Calculated properties

According to optB88-vdW, strontium subnitride (#166) has a density of states within about 0.4 eV of the Fermi level of 0.346 states/eV per atom.
According to MACE-MPA-0+D3(BJ) (machine-learned potential), SnGeSi2O8 (#6) ((2+2) SL) has a volume of 9 Å³ per atom.
According to PBE+D3(BJ), ZrSnSe2S2 (P2/m) (2 + 2 superlattice) has a density of 5.027 g/cm³, a mean distance to the nearest neighbour of 2.627 Å, a lattice constant a of 6.558 Å, a lattice constant b of 3.684 Å, a lattice constant c of 11.82 Å and a β of the conventional cell of 91.62 °.
At the PBE level, Mn2CuCoGe2 (P-6m2) shows a density of states within about 0.4 eV of the Fermi level of 0.731 states/eV per atom, a spin polarisation near the Fermi level of -16.27 % and a largest spin moment on one atom of 2.879 μB.
According to PET-OMAD-S (machine-learned potential), ZrTiNbN3 (#156) has a volume of 11 Å³ per atom.
According to LDA, a free-standing 2D crystal of Ta2SiS2 (bilayer, one layer rotated by 180°, S directly above S) has a density of states within about 0.2 eV of the Fermi level of 0.366 states/eV per atom.
According to SevenNet-l3i5 (machine-learned potential), Cd4MgZnN4 (#123) ((1+1) SL) has a bulk modulus of 84 GPa.
At the r²SCAN level, MnP-type rhodium silicide shows a calculated band gap of 0.0 eV.
According to MACE-MPA-0+D3(BJ) (machine-learned potential), In3AlAs2P2 (Amm2) (1 + 1 superlattice) has a volume of 26 Å³ per atom.
According to MACE-MPA-0 (machine-learned potential), HfZr3C2N2 (Pmm2) (2 + 2 superlattice) has a shear modulus (Hill average) of 172.6 GPa, a Young's modulus (Hill average) of 424.2 GPa, a Poisson's ratio (Hill average) of 0.229, a longitudinal speed of sound in a polycrystal of 7.668 km/s, a transverse speed of sound in a polycrystal of 4.548 km/s and an elastic Debye temperature of 645.5 K.
At the r²SCAN level, TaNbP2 (#44) (remark: doubtful: it includes the strain energy of another functional's geometry) shows a formation energy of -1.1 eV per atom.
At the PBE level, ScTaRu2 (#225) shows a density of states within about 0.4 eV of the Fermi level of 0.245 states/eV per atom.
At the r²SCAN level, PbCdSeTe (#160) shows a formation energy of -0.5 eV per atom.
According to SevenNet-0 (machine-learned potential), Nb2AsP (#44) has a formation energy of -0.8 eV per atom.
At the SevenNet-l3i5+D3(BJ) (machine-learned potential) level, HfSnS3Se (#156) shows a volume of 23 Å³ per atom.
At the LDA level, Ge4S3Se4Te (#156) shows a density of states within about 0.4 eV of the Fermi level of 0.366 states/eV per atom.
According to r²SCAN, MoNi3 (Pmmn) has a density of states within about 0.4 eV of the Fermi level of 0.782 states/eV per atom.
At the SevenNet-0 (machine-learned potential) level, Li2MgAg (#123) ((1+1) SL) shows a shear modulus (Hill average) of 9.45 GPa, a Young's modulus (Hill average) of 25.80 GPa and a Poisson's ratio (Hill average) of 0.365.
According to PBE, InAlAs2 (#160) has a mean electron effective mass of 0.03 electron masses.
At the PET-OMat-S (machine-learned potential) level, Na6BiP (P-6m2) (1 + 1 superlattice) shows a bulk modulus of 19 GPa.
At the PBEsol level, TiTaMo (#74) shows a lattice constant a of 5.075 Å, a lattice constant b of 5.321 Å, a lattice constant c of 7.318 Å, a density of 10.91 g/cm³, a mean distance to the nearest neighbour of 2.713 Å and a mean distance from Ta to its 16 nearest neighbours of 3.077 Å.
At the PET-OMat-S (machine-learned potential) level, Zr3CN (#160) shows a formation energy of -1.1 eV per atom.
At the PBEsol level, Ti2AlN (#194) shows a density of states within about 0.4 eV of the Fermi level of 0.443 states/eV per atom.
According to HSEsol, a sheet of SnZnTe2 (two layers, parallel, Te over a hollow) has a calculated smallest direct gap of 1.113 eV.